rock-salt HfN was studied in LDA, where its density of states within about 0.2 eV of the Fermi level equals 0.309 states/eV per atom and its mean Fermi velocity equals 10.82 10⁵ m/s.

2H-Ag was studied in LDA, where its density of states within about 0.2 eV of the Fermi level equals 0.286 states/eV per atom and its mean Fermi velocity equals 12.41 10⁵ m/s.

Within PBE, VSi2 [I4/mmm] (on the lattice of WSi2) is found to have a density of states within about 0.2 eV of the Fermi level of 0.444 states/eV per atom and a mean Fermi velocity of 4.797 10⁵ m/s.

Within PBEsol, Pt3Fe [C2/m, No. 12] is found to have a density of states within about 0.2 eV of the Fermi level of 1.075 states/eV per atom, a mean Fermi velocity of 3.465 10⁵ m/s, a spin polarisation near the Fermi level of -22.69 % and a largest spin moment on one atom of 3.040 μB. Measurements on Pt3Fe (Cu3Au type, Pm-3m) find an ordered moment of 3.3 μB (for Fe, 0 K, saturation moment).

Within PBE, ordered NbAs0.5P0.5 [Imm2, No. 44] (+3% axial strain along [010] at fixed cross-section) is found to have a density of states within about 0.2 eV of the Fermi level of 0.179 states/eV per atom.

Within AM05, Mg2SeSO2 [R3m] is found to have a density of states within about 0.2 eV of the Fermi level of 0.255 states/eV per atom.

TiPt2S6 [P-3m1, No. 164] was studied in PBE+D3(BJ), where its density of states within about 0.2 eV of the Fermi level equals 0.184 states/eV per atom.

AuCoAs2 [P-3m1] (+1.5% biaxial strain in the (10-10) plane) was studied in PBE, where its density of states within about 0.2 eV of the Fermi level equals 0.744 states/eV per atom, its mean Fermi velocity equals 3.813 10⁵ m/s, its energy relative to the unstrained cell equals 3.155 meV/atom and its mean in-plane stress, positive in tension equals 1.886 GPa.

Within r2SCAN, LiZrTa [P63/mmc] is found to have a density of states within about 0.2 eV of the Fermi level of 1.374 states/eV per atom.

Hf2Ta3C5 [R-3m, No. 166] ((0001) biaxial strain, ε = -1%) was studied in PBEsol, where its density of states within about 0.2 eV of the Fermi level equals 0.264 states/eV per atom, its energy relative to the unstrained cell equals 4.578 meV/atom and its mean in-plane stress, positive in tension equals -6.500 GPa.

CdZnSi [P-6m2, No. 187] (under 12 GPa pressure) was studied in SCAN, where its density of states within about 0.2 eV of the Fermi level equals 0.293 states/eV per atom.

SiC [P3m1, No. 156] (under 0.5 GPa pressure) was studied in PBE, where its density of states within about 0.2 eV of the Fermi level equals 0.179 states/eV per atom.

ordered Hf0.5Ti0.5N [P4/mmm, No. 123] ([100], [001] shear strain component = +2.4%) was studied in r2SCAN, where its density of states within about 0.2 eV of the Fermi level equals 0.396 states/eV per atom, its mean Fermi velocity equals 7.580 10⁵ m/s, its energy relative to the unstrained cell equals 2.684 meV/atom and its shear stress equals 3.510 GPa.

Within RPBE, Ni6BSn2 [P-62m, No. 189] is found to have a density of states within about 0.2 eV of the Fermi level of 0.475 states/eV per atom.

Within PBE, LaAuCdCu [F-43m, No. 216] (under 2 GPa pressure) is found to have a density of states within about 0.2 eV of the Fermi level of 0.870 states/eV per atom and a mean Fermi velocity of 4.574 10⁵ m/s.

RuPtO4 [Cmmm, No. 65] was studied in vdW-DF, where its density of states within about 0.2 eV of the Fermi level equals 0.680 states/eV per atom.

Within r2SCAN, AgSn [P3m1, No. 156] (remark: doubtful) is found to have a density of states within about 0.2 eV of the Fermi level of 0.325 states/eV per atom.

Within PW91, PdAu3Sn [P3m1, No. 156] ((0001) biaxial strain, ε = -2.25%) is found to have a density of states within about 0.2 eV of the Fermi level of 0.432 states/eV per atom.

Ni2AsSb [P-6m2] (-1.5% uniaxial strain along [11-20]) was studied in r2SCAN, where its density of states within about 0.2 eV of the Fermi level equals 0.448 states/eV per atom, its mean Fermi velocity equals 6.350 10⁵ m/s, its energy relative to the unstrained cell equals 1.497 meV/atom and its uniaxial stress, positive in tension equals -1.962 GPa.

Within PBEsol, beta-Bi2Pd (remark: doubtful) is found to have a density of states within about 0.2 eV of the Fermi level of 0.417 states/eV per atom and a mean Fermi velocity of 8.921 10⁵ m/s.

Within rev-vdW-DF2, TaWSe4 [P-6m2, No. 187] ((0001) biaxial strain, ε = +1.5%) is found to have a density of states within about 0.2 eV of the Fermi level of 0.436 states/eV per atom, an energy relative to the unstrained cell of 5.893 meV/atom and a mean in-plane stress, positive in tension of 3.026 GPa.

RuPdNiSi6 [P3m1] was studied in r2SCAN, where its density of states within about 0.2 eV of the Fermi level equals 0.225 states/eV per atom.

Y2AgGa [P4/mmm, No. 123] (under 1.5 GPa pressure) was studied in LAK, where its density of states within about 0.2 eV of the Fermi level equals 0.580 states/eV per atom and its mean Fermi velocity equals 4.110 10⁵ m/s.

Li2Ag4O3 [P-3m1, No. 164] (under 4 GPa pressure) was studied in rSCAN, where its density of states within about 0.2 eV of the Fermi level equals 0.436 states/eV per atom.

Within revPBE, InTe [P63/mmc, No. 194] (remark: doubtful) is found to have a density of states within about 0.2 eV of the Fermi level of 0.536 states/eV per atom and a mean Fermi velocity of 4.951 10⁵ m/s.

HAuO2 [Pmn21, No. 31] (under 10 GPa pressure) was studied in PBE, where its density of states within about 0.2 eV of the Fermi level equals 0.397 states/eV per atom.

Within PBEsol, K2BiPb3 [R-3m, No. 166] (remark: doubtful) is found to have a density of states within about 0.2 eV of the Fermi level of 0.480 states/eV per atom.

Within PBEsol, Ir2NiCuAl4 [Cmmm, No. 65] is found to have a density of states within about 0.2 eV of the Fermi level of 0.307 states/eV per atom.

Within optB86b-vdW, InB3N4 [Imm2, No. 44] (under 3 GPa pressure) is found to have a density of states within about 0.2 eV of the Fermi level of 0.089 states/eV per atom.

Within GFN1-xTB (tight binding), AgC6 [P6/mmm, No. 191] (using the CuC6 cell parameters) is found to have a density of states within about 0.2 eV of the Fermi level of 0.331 states/eV per atom.

Within PBE, La2AgZnSb4 [P-4m2, No. 115] (-3% biaxial strain in (001), no Poisson relaxation) is found to have a density of states within about 0.2 eV of the Fermi level of 0.215 states/eV per atom, an energy relative to the unstrained cell of 25.83 meV/atom and a mean in-plane stress, positive in tension of -5.286 GPa.

Ti3CN2 [P-3m1, No. 164] ((11-20) biaxial strain, ε = +0.5%) was studied in LDA (remark: doubtful: the k-mesh, or the interpolation on it, may be too coarse), where its density of states within about 0.2 eV of the Fermi level equals 0.393 states/eV per atom.